* the third intermediate in the aqueous cleavage of the Si-O bond of SiF3-OSiH3 (a cluster model of SiO2) by H2PO4⁻, 3 further explicit waters, etchant at 1 mol/L, associative path; at this point: adduct: ωB97M-V/SMD//B3LYP-D4 WBI(Si–O_leaving) 0.49, charge of the central Si in Knizia's intrinsic atomic orbital scheme 1.92 e, net atomic charge of the leaving O from IAO population analysis -0.98 e
* monoclinic HfO2, Si_Hf-Sc_Hf complex, q = -1, point group C1: PBEsol at r2SCAN's lattice average Si–O bond length over 3 bonds to the defect Si 1.678 Å
* amorphous Al2O3 with 7.2×10¹⁴ F atoms/cm², reaction Al(OCH3)2* + F* + Si(CH3)3(OCH3)(g) → Al(OCH3)3* + SiF(CH3)3(g) at a top Al atom (originally bonded to 2 O and 2 F), 1.11 nm^2 surface supercell: r2SCAN+rVV10 (remark: not checked against measurements; a state may be metastable; one patch of a glass that a learned potential made; the surface is metastable, as it has a lower form) ΔE of ligand uptake 0.35 eV
* In2O3 (amorphous), O atom (neighbours In at 2.16 Å (which has 5 O), In at 2.20 Å (5 O), In at 2.22 Å (5 O), In at 2.28 Å (6 O); 2.6 Å from the defect) at an O vacancy (charge +2; the missing O was bonded to 3 In; nearest metals In at 2.2 Å, In at 2.6 Å, In at 2.7 Å, In at 3.4 Å and In at 3.7 Å): r2SCAN meta-GGA (remark: not checked against measurements; a learned potential made the glass; includes a lasting rearrangement of the glass; without the cell's charged background, about 0.2 eV higher per unit of positive charge; with the core hole its sign may differ) O 1s binding energy shift in the initial-state approximation, relative to the O mean in the pristine film 0.97 eV, initial-state O 1s core-level binding energy shift relative to the same atom in the defect-free structure 0.66 eV
* In-Ga-Zn oxide (amorphous, 1:3:6 metal atomic ratio), Zn atom (bonded to 4 O; 2.76 Å from the defect) at interstitial H (charge -1; as H on metal; nearest metals Zn at 1.6 Å, Zn at 1.7 Å, Ga at 2.3 Å, Zn at 2.8 Å and In at 3.1 Å): LAK on r2SCAN geometries (remark: such values missed their lab check; a learned potential made the glass; usually not the lowest form at this charge) ⁶⁷Zn quadrupolar coupling constant C_Q 24.6 MHz
* regular Si-Si bond near the SiO2/Si0.75Ge0.25(001) interface with Si0.75Ge0.25 strained to Si, 1.6 Å into the Si0.75Ge0.25 from interface 1, total charge 0, reaction: Si-Si + HCl → Si-Cl + H-Si: HISS (remark: one path at one site in one model; more than one step, with one saddle converged; not checked against measurements) forward activation energy 1.65 eV, backward barrier 1.17 eV
* aqueous oxidation of the Si-Si bond of SiH2-SiH2 in the ring SiH2(SiH2)5 (a cluster model of amorphous silicon) by HO2⁻, stepwise oxidation mechanism, 3 additional explicit waters, etchant concentration 1 mol/L: ωB97M-V/SMD//B3LYP-D4 (remark: this method missed its lab check) ΔGRC relative to isolated reactants (T = 25 °C) 25.2 kJ/mol, relative Gibbs energy of TS1 (Si-O formation, 25 °C, separated reactants taken as zero) 32.9 kJ/mol, Gibbs free energy of the intermediate (adduct) relative to the separated reactants at 25 °C 15.2 kJ/mol, Gibbs energy at 25 °C of the second activated complex (formation of Si–O, scission of Si–Si and O–O, transfer of hydrogen) taking the separated reactants as zero 48.1 kJ/mol, product-complex free energy at 25 °C, referenced to the free reactants -481.5 kJ/mol
* otherwise H-passivated Si(001)-2×1 surface, reaction AsH2C(CH3)3(g) → AsHC(CH3)3* + H* (dissociative adsorption; AsHC(CH3)3 goes to the Si atom and H to the Ge atom) at the two atoms of one dimer (bare Si and bare Ge), periodic surface cell, 2.36 nm²: RPBE//r2SCAN+rVV10 (remark: r2SCAN+rVV10 missed its lab check on barriers) Ea (relative to the adsorbed state) 0.53 eV, TS energy vs. separated reactants 0.10 eV, reverse activation barrier Ea(rev) 1.25 eV
* decomposition of surface-bound CHC to surface-bound C2 and H on Ru(0001) with 11.8 coadsorbed F atoms per nm², cell cross-section 1.02 nm^2: rev-vdW-DF2 (remark: the layer rearranges into a higher form than its reference, and a lower one may exist) C–H distance in the transition state, breaking bond 1.61 Å, magnitude of the imaginary vibrational wavenumber at the saddle point, slab kept rigid 987 cm-1, transition-state net Bader charge of the adsorbate -0.61 e, ΔZPE‡ (forward) -0.13 eV
* polar Pca2₁ phase of Hf0.5Zr0.5O2 with 3.12 cat.% Ca and compensating vacancies on 1.56% of O sites, (001) film, +2% biaxial strain, Zr16Hf15CaO63 SQS cell, single domain, axis 1 = long axis, axis 3 ∥ P (fluorite reference): r2SCAN meta-GGA (remark: not checked against measurements) e33 -1.96 C/m², e31 -3.25 C/m², e32 -2.05 C/m², e15 -0.62 C/m², e24 0.41 C/m²
* TiN (100), bare, reaction [C4H9S]* + Mo(cht)(CO)3 → [C4H9S]Mo(cht)(CO)2* + CO (Mo(cht)(CO)3 = tricarbonyl(cycloheptatriene)molybdenum) at a full inhibitor layer of butanethiol (bound by BuSH → C4H9S* + ½ H2; 5.6 per nm²), less one molecule per cell,, lateral cell area 1.78 nm², under 10 Pa of gas: transition-state theory on rev-vdW-DF2//r2SCAN+rVV10 (remark: not checked against measurements; a higher saddle may lie on the way; a spectator ligand has slipped on or left its metal; from a constrained structure, not a true saddle; the reference layer relaxed to a lower form; the true top may be higher; with estimated vibrations) log10 of the net rate per site in s⁻¹ at 150 °C, for this reaction in the absence of competing ones -36.0, log10 of the net rate per site in s⁻¹ at 250 °C, for this reaction in the absence of competing ones -29.7, log10 of the net rate per site in s⁻¹ at 350 °C, for this reaction in the absence of competing ones -25.5
* Cu in place of one Co atom in the top plane of the ferromagnetic Co(0001) surface: rev-vdW-DF2 height of the copper atom over the uppermost atoms of the pristine surface 0.18 Å, deviation of the copper atom from the regular lattice position 0.18 Å, Cu–Co nearest-neighbour distance 2.49 Å, Bader charge on Cu -0.11 e, change in the slab's magnetic moment -1.8 μB, largest shift in a host atom's position 0.03 Å
* anatase-type TiO2 with a clean exposed (101) plane, ordered monolayer of the carboxylic acid C12H24O2 (R-COOH → RCOO* + H*, R = undecyl, H* on a surface anion), 2.58 molecules/nm², 1 per cell: optB88-vdW on rev-vdW-DF2 geometries (remark: this kind of calculation missed its lab check; such changes were mostly too negative) coating-induced vacuum level shift without band bending -1.42 eV
* splitting of adsorbed SiC into adsorbed carbon and adsorbed Si on Al-terminated Al3Ta(110): harmonic transition-state theory on rev-vdW-DF2 (remark: this method missed its lab check on barriers) log10 k_fwd (s⁻¹) at 200 °C -1.1, log10 k_fwd (s⁻¹) at 300 °C 1.3, log10 k_fwd (s⁻¹) at 400 °C 3.0, log10 kb (s⁻¹ per site, unit coverages) at 300 °C 12.1
* amorphous InGaZnO4 (cooled at 3 K/ps), O atom (bonded to 2 In and 1 Ga; 3.50 Å from the defect) at an O vacancy (charge +2; the missing O was bonded to 3 In; nearest metals In at 2.3 Å, In at 2.6 Å, In at 2.7 Å, Ga at 2.8 Å and Ga at 3.1 Å): r2SCAN meta-GGA (remark: such values missed their lab check; a learned potential made the glass) ¹⁷O C_Q 4.77 MHz, EFG tensor asymmetry 0.37
* gas-phase dissociative ionization e⁻ + Ir(EtCp)(CO)2 → Ir(CO)2 + EtCp⁺ + 2 e⁻: PBE0-D3(BJ)//ωB97X-D3(BJ) (remark: not checked against measurements; a ground state's spin is unsure) thermochemical reaction threshold ΔE(0 K) 11.96 eV
* gaseous SnFCl⁺, doublet, cation of: chlorofluorotin: ωB97X-D3(BJ) d(Sn–F) 1.874 Å, d(Sn–Cl) 2.260 Å, angle subtended at Sn by Cl and F 117 deg
* gaseous Zr2(C6H18N4Si)2(NMe2)4 in the saturated vapor over solid Zr2(C6H18N4Si)2(NMe2)4 (C6H18N4Si has SMILES CN(C)[Si]([N-2])(N(C)C)N(C)C), molecular crystal, sp. gr. C2/c, Z(primitive) = 2: r2SCAN-D4//rev-vdW-DF2 (remark: the same calculation in rev-vdW-DF2 missed its lab check on differences between like compounds; melting and decomposition are ignored; this method overstates metal-organics' vapor pressures, on average over tenfold) mole fraction x at the 1 Torr vapor-pressure temperature 1
* Lu,Nb-codoped polar orthorhombic ZrO2 (Pca2₁) with 12.5% Lu and 12.5% Nb on the cation sites, cell relaxed to zero stress, single Zr24Lu4Nb4O64 SQS, lowest-energy polarization inversion path found with no imposed uniformity, 32 f.u.: r2SCAN+rVV10 (remark: not checked against measurements) switching barrier Eb 24.2 meV per formula unit
* acetic acid adsorbed on a free monolayer of WSe2, coverage 0.66 per nm², intact: rev-vdW-DF2//r2SCAN+rVV10 (remark: not checked against measurements) adsorption energy E_ads (negative = exothermic) -0.27 eV
* cubic GaP, V_P, charge +2, spin 1/2, about C3v symmetry, nucleus: Ga with 3 P at 2.31 Å, 4.32 Å from the atom with the most spin: HSE06 hybrid DFT (remark: this charge is never the stable one; the isotropic part lacks core polarization) principal value of A(⁶⁹Ga) closest to zero 11.6 MHz, middle principal value of A(⁶⁹Ga) by magnitude 11.6 MHz, largest-magnitude principal value of the ⁶⁹Ga hyperfine tensor 82.0 MHz
* gas-phase dissociative ionization e⁻ + Hf(SiMe3)(OMe)3 → Hf(SiMe3)(OMe)2 + OCH3⁺ (rearranged) + 2 e⁻: PBE0-D3(BJ)//ωB97X-D3(BJ) (remark: not checked against measurements) thermochemical reaction threshold ΔE(0 K) 12.67 eV
* gaseous CH3NCO, at 10 Pa with 100 Pa N2 as the bath gas: unimolecular rate theory on ωB97M(2)//PBE0-D3(BJ) (remark: the same calculation in ωB97M-V missed its lab check on main-group rates; faster routes may be missing; the fastest channel needs a change of spin, so may be far slower) log10 of an upper bound on the total one-step unimolecular decomposition rate in s⁻¹ at 100 °C -26.9, log10 of an upper bound on the total one-step unimolecular decomposition rate in s⁻¹ at 200 °C -18.0, log10 of an upper bound on the total one-step unimolecular decomposition rate in s⁻¹ at 300 °C -12.3, log10 of an upper bound on the total one-step unimolecular decomposition rate in s⁻¹ at 400 °C -8.4, temperature at which the maximum estimate of the total one-step unimolecular dissociation rate reaches 0.01 s⁻¹ 685 °C
* pristine W(110), reaction HfCp(NMe2)3 → C11H22HfN3* + H* (by C-H scission; HfCp(NMe2)3 = (cyclopentadienyl)tris(dimethylamido)hafnium) at a full inhibitor layer of CF3COOH (bound by CF3COOH → C2OF3* + O* + ½ H2; 3.4 per nm²), less one molecule per cell,, lateral cell area 1.48 nm², under 10 Pa of gas: transition-state theory on optB88-vdW//r2SCAN+rVV10 (remark: not checked against measurements; a product has no bond to the surface, and might desorb; assumes that the H is carried off; with estimated vibrations) log10 of the net rate per site in s⁻¹ at 150 °C, for this reaction in the absence of competing ones 4.1, log10 of the net rate per site in s⁻¹ at 250 °C, for this reaction in the absence of competing ones 4.1, log10 of the net rate per site in s⁻¹ at 350 °C, for this reaction in the absence of competing ones 4.0
* electron-induced heterolytic cleavage IF3 → IF2⁺ + F⁻ in the gas phase: r2SCAN-D4//ωB97X-D3(BJ) (remark: not checked against measurements) thermochemical reaction threshold ΔE(0 K) 9.72 eV
* a-Ga-Zn-O (cation ratio Ga:Zn = 1:2), Ga atom (bonded to 4 O; 3.91 Å from the defect) at an O vacancy (charge 0; the missing O was bonded to 4 Zn; nearest metals Zn at 1.5 Å, Zn at 1.5 Å, Zn at 1.8 Å, Ga at 2.9 Å and Zn at 3.0 Å): r2SCAN meta-GGA (remark: not checked against measurements; a learned potential made the glass; with the core hole its sign may differ) Ga 1s binding energy shift in the initial-state approximation, relative to the Ga mean in the pristine film -0.35 eV, initial-state Ga 1s core-level binding energy shift relative to the same atom in the defect-free structure 0.25 eV
* Sn(OH)3-OGa(OH)2(H2O)(aq), bond at the dash intact, prior to any attack: ωB97M-V/SMD//B3LYP-D4 WBI(Sn–O_leaving) 0.76, charge of the central Sn in Knizia's intrinsic atomic orbital scheme 2.03 e, net atomic charge of the leaving O from IAO population analysis -1.02 e, highest occupied molecular orbital (HOMO) energy -10.922 eV, lowest unoccupied molecular orbital (LUMO) energy (state may be diffuse) -0.224 eV
* one excess Li atom in amorphous carbon hydrogenated to 36 at.% H, in charge state +1, mean value across supercells: PBEsol on r2SCAN geometries (remark: not checked against measurements; the glass is a bond-switching model) overall barrier to travel 10 Å from the most stable position 1.07 eV
* LuCuSb2 (space group P4/nmm), r2SCAN structure: LAK Fermi velocity averaged over the Fermi surface 10.6 ×10⁵ m/s
* organosilicate glass (SiCOH) with one methyl group to three Si (modelled as Si30C10O55H30), reaction Si-CH3 + HF → Si-F + CH4 of one molecule with one Si-CH3 bond, at one 1.83 Å bond picked as typical, with the attacked Si bonded to 3 O and 1 C, and the leaving C to 3 H and 1 Si at angles of 110°, 111° and 112° to the bond, in the product: r2SCAN+rVV10 (remark: the glass is a bond-switching model) separation between the Si under attack and the incoming molecule's F 1.58 Å
* (2×1)-reconstructed Si(100) carrying one Cl on every dimer atom, etch step (*Ge)2SiCl2 + Cl2(g) → (*Ge)SiCl3 + *GeCl (Cl2 breaking the Si-Ge back bond; once the site has reacted with 1 Cl2; Ge in place of two of the site's Si neighbours), 1.18 nm^2 surface supercell: rev-vdW-DF2//r2SCAN+rVV10 (remark: not checked against measurements; includes the strain of a crowded layer) pre-reaction adsorption energy, negative for a bound state -0.15 eV, reaction energy from the separated reactants to the product -2.36 eV
* 4H-SiC (space group P63mc), F on C's site, 4H polytype, hexagonal (h) C site, charge -1, F relaxed off the site, no free-carrier scattering, 1e20 defects/cm³, averaged over directions: r2SCAN + T-matrix and Boltzmann transport (remark: this method missed its lab check on dopants that give free carriers; the defect's scattering is probably a little low) kL (T = 200 K) 278 W/(m·K), kL (T = 400 K) 121 W/(m·K), kL (T = 600 K) 83.6 W/(m·K)